Calculated properties

ωB97X-D3(BJ) predicts that gaseous SeI3⁻ (singlet, anion of: selenium triiodide) has a shortest Se–I bond length (central atom to ligand) of 2.490 Å, a longest center-to-ligand Se–I distance of 2.768 Å, a minimum I-Se-I angle of 94 deg and a largest ∠I–Se–I of 171 deg.